Simulation summary

CuGaSeS in I212121, 1 + 1 superlattice; B3LYP; computed band gap 1.83 eV [experiment: CuGaSeS (I-42d): optical gap 1.92 eV (temperature not clearly stated, probably 77 K, absorption)]
ordered Ga0.5Al0.25In0.25As0.5Sb0.5 in Pm, (1+1) SL; HSE06@PBE; computed band gap 0.80 eV
GaAlAs2 in R3m; mBJ; computed band gap 1.66 eV
Bi2SeTe2, sheet; MS2; computed band gap 1.16 eV
HfSTe, freestanding sheet, parallel-stacked bilayer, S on top of Te; LDA (VWN); computed band gap 0.00 eV
Ga2SeS, sheet, two layers, turned 180°, S over a hollow; HSEsol; computed band gap 2.44 eV
AgYF4 in R-3m; LDA; computed band gap 2.05 eV
SbGaSe2S, freestanding sheet, parallel-stacked bilayer, Se on top of Se; HSEsol; computed band gap 0.85 eV